DFT results

2H-WS2 (P63/mmc) with Ge on 2.08% of the S sites (7.7×10²⁰ cm⁻³), bulk layered crystal, periodic array of neutral dopants, at the undoped r2SCAN+rVV10 lattice, site symmetry 3m, no spin-orbit coupling / r2SCAN on r2SCAN+rVV10 geometries (remark: not checked against measurements; another form is close in energy, and other methods may prefer it; its carriers are neither clearly free nor bound) / calculated change in the band gap on doping (between the host-like band edges) -0.053 eV